MgHg2S3 (space group Cmc21, #36) by DFT (PBEsol) → compression modulus 59 GPa
ordered Mg0.2Zn0.8Se0.2Te0.1S0.7 (space group Pm, #6) by DFT-LDA (remark: doubtful: it includes the strain energy of another functional's geometry) → formation energy per atom -0.89 eV atom⁻¹
Sr2FeNbO6 (space group P21/c, #14) by DFT (PBEsol) (remark: not the ground state) → largest local magnetic moment (spin contribution) 3.899 μ_B
Cs2AgCuO4 (space group Amm2, #38) by HSE06 hybrid DFT → computed direct band gap 3.221 eV